Crystal & Space group & Method & Effective mass of holes at 6° to the c-axis [m0] & Effective mass of holes at 6° to the bc-plane normal [m0] & m$_h$* (∥ b) [m0] \\
\hline
I$_{12}$K$_4$OTi$_4$ & Cm & r2SCAN+U+rVV10 & 4.2 & 7.1 & 13 \\